Calculated properties

## beta-Si3N4, B substitutional on Si complexed with a C substitutional on Si (B_Si–C_Si), charge 0, spin 1/2, about C1 symmetry, nucleus: N with 3 Si at 1.75 to 1.76 Å, 2.78 Å from the atom with the most spin
PBEsol on HSE06 geometries results
¹⁴N isotropic hyperfine coupling constant: 4.99 MHz
b(¹⁴N) in A∥ = a + 2b: 5.06 MHz
C_Q(¹⁴N): -1.59 MHz
net spin within the atom's Voronoi cell: 0.094 electrons

## orthorhombic Si2N2O (Cmc21), Fe substitutional on Si (Fe_Si), charge -2, spin 2, about C1 symmetry, nucleus: N with 2 Si at 1.64 Å and 1 Fe at 1.98 Å, 1.98 Å from the atom with the most spin, mean of 2 alike
DD-PBE0 on HSE06 geometries results
¹⁴N isotropic hyperfine coupling constant: 2.54 MHz
b(¹⁴N) in A∥ = a + 2b: 0.54 MHz
C_Q(¹⁴N): 1.26 MHz
net spin within the atom's Voronoi cell: 0.057 electrons

## alpha-GaN, F substitutional on N complexed with a missing Ga atom (F_N–v_Ga), charge 0, spin 1/2, about C1 symmetry, nucleus: N with 3 Ga at 1.92 to 1.93 Å, with the most spin
r²SCAN on HSE06 geometries results
remark: in a test radical the isotropic part was over 25% off the all-electron value
¹⁴N isotropic hyperfine coupling constant: 59.3 MHz
b(¹⁴N) in A∥ = a + 2b: 36.1 MHz